First-principles data

formula & space group & case & functional & thermoelectric power at 600 K and a carrier density of 1e+18 cm⁻³ [μV K⁻¹] & thermoelectric power at 600 K and a carrier density of 1e+19 cm⁻³ [μV K⁻¹] & thermoelectric power at 600 K and a carrier density of 1e+20 cm⁻³ [μV K⁻¹] & thermoelectric power at 600 K and a carrier density of 1e+21 cm⁻³ [μV K⁻¹] \\
\hline
Ag2TeS3 & Cc & holes & HSE06 + SOC & 715 & 517 & 322 & 146 \\
CaSeO$_{4}$·2H$_{2}$O & C2/c, No. 15 & electrons in the conduction band & r2SCAN + SOC & -527 & -330 & -150 & -38 \\